DFT results

With mBEEF, we obtain for the (11-20) facet of ordered YAs₀.₅Sb₀.₅ [#194] (10.4 Å thick film) a density of states within about 0.2 eV of the Fermi level of 0.161 states/eV per atom.

Calculations on a Mn-on-vanadium substitution (site 1 of 4) in HfNbV₂C₄ [#160] (25% Mn substitution) with MGGAC yield a density of states within about 0.4 eV of the Fermi level of 0.364 states/eV per atom, a spin polarisation near the Fermi level of -10.38 % and a largest spin moment on one atom of 2.759 μB.

With mTASK, we obtain for the (100) surface of MgCd4O5 [I-4] (7.8 Å film) an ionization energy of 5.11 eV.

Calculations on an O-on-N substitution in ScZrN [#156] (1/9 substitution) with r2SCAN+D3(BJ)-ATM yield a density of states within about 0.4 eV of the Fermi level of 0.706 states/eV per atom.

Calculations on Zr2CuZn6 [P-3m1] with PET-OMAD-S (machine-learned potential) yield an elastic constant C44 of 48.59 GPa, a Poisson's ratio (Hill average) of 0.321, a longitudinal speed of sound in a polycrystal of 4.740 km/s, a transverse speed of sound in a polycrystal of 2.433 km/s and an elastic Debye temperature of 326.9 K.

Calculations on Bi substituting for Ge in Mg4Ir2GeSi [P-6m2] (1 in 4) with rev-vdW-DF2 yield a density of states within about 0.4 eV of the Fermi level of 0.224 states/eV per atom.

With WC, we obtain for the (11-20) facet of RuCoNi₂ [#187] (7.6 Å thick film) a work function of 4.27 eV.

With r2SCAN+SOC, we obtain for the (101) facet of ordered TiIn₀.₈Al₀.₂ [#123] (11.6 Å thick film) a density of states within about 0.2 eV of the Fermi level of 0.819 states/eV per atom.